Computed values

With r2SCAN meta-GGA, we obtain for Al substituting for Ga in Mg2RuGa3 in R-3m (1 in 12) a DOS within ~0.4 eV of EF of 0.376 states/eV per atom.

With r2SCAN meta-GGA, we obtain for a substitutional lead impurity at the indium site (PbIn) (site 1 of 2) in tetragonal Sc₁₂In₃Sn in P4/mmm, No. 123 (1 in 6) (remark: doubtful: the average over energy may be far from the value at the Fermi level itself, and can even change the other way) a DOS within ~0.4 eV of EF of 1.488 states/eV per atom.

Calculations on a substitutional scandium impurity at the zirconium site (Sc(Zr)) (site 2 of 4) in rhombohedral Zr₄V₃N₇ in R3m, No. 160 (8.33% Sc) with SOGGA11 (remark: doubtful: the cells may differ in a second way, such as a distortion that only some of them made, so their differences needn't come from the stated change) yield a DOS within ~0.4 eV of EF of 0.548 states/eV per atom.

Calculations on a neutral Zr vacancy (10-fold site) in ZrSb in Cmcm (36-atom cell) with DFT-LDA yield a DOS within ~0.4 eV of EF of 0.684 states/eV per atom.

Calculations on cubic TaWCr₄ in F4̄3m, No. 216 with r2SCAN meta-GGA yield a DOS within ~0.4 eV of EF of 1.165 states/eV per atom.

Calculations on Ba2IrRh3Ga10 in Cm with HSE06 hybrid DFT yield a DOS within ~0.4 eV of EF of 0.370 states/eV per atom and a formation energy referenced to the Immm phases of BaIr₂Ga₅ and BaRh₂Ga₅ of -0.090 meV/atom.

Calculations on a neutral Sr vacancy (site 3 of 4) in Sr6IrRh in Amm2 (24-atom cell) with OFR2 yield a DOS within ~0.4 eV of EF of 0.607 states/eV per atom.

Calculations on a substitutional aluminum impurity at the zinc site (AlZn) in tetragonal LaPt₂ZnSi in P4/nmm, No. 129 (25% Al) with vdW-DF-cx yield a DOS within ~0.4 eV of EF of 0.689 states/eV per atom.

With HSE06 hybrid DFT, we obtain for a neutral missing hafnium atom (VHf) in monoclinic HfPd₅Cu₂ in C2/m, No. 12 (32-atom cell) a DOS within ~0.4 eV of EF of 0.294 states/eV per atom.

Calculations on a substitutional aluminum impurity at the gallium site (AlGa) in tetragonal CaPtPdGa₂ in I4̄m2, No. 119 (1 in 10) with HISS yield a DOS within ~0.4 eV of EF of 0.397 states/eV per atom.

Calculations on neutral silicon on the tellurium site (SiTe) (next to 2 Cu and 2 Si) in monoclinic Cu₂SiTe₃ in Cm, No. 8 (30-atom cell) with OFR2 yield a DOS within ~0.4 eV of EF of 0.299 states/eV per atom.

Calculations on tetragonal CaScSb in I4/mmm, No. 139 with r2SCAN meta-GGA yield a DOS within ~0.4 eV of EF of 0.925 states/eV per atom.

With rMS-RPBEl, we obtain for neutral selenium on the tellurium site (SeTe) (site 3 of 3) in monoclinic Pt₄S₂Se₃Te₃ in Pm, No. 6 (24-atom cell) a DOS within ~0.4 eV of EF of 0.272 states/eV per atom.

Calculations on a substitutional titanium impurity at the zirconium site (TiZr) (8-fold site) in hexagonal Zr₅Ir₃ in P6₃/mcm, No. 193 (1 in 20) with BLYP yield a DOS within ~0.4 eV of EF of 0.881 states/eV per atom.

With r2SCAN meta-GGA, we obtain for a neutral missing magnesium atom (VMg) in tetragonal MgAu₅As in P4/mmm, No. 123 (28-atom cell) a DOS within ~0.4 eV of EF of 0.350 states/eV per atom.

With HSE06 hybrid DFT, we obtain for LaRuFeP2 in I-4m2 a DOS within ~0.4 eV of EF of 0.384 states/eV per atom.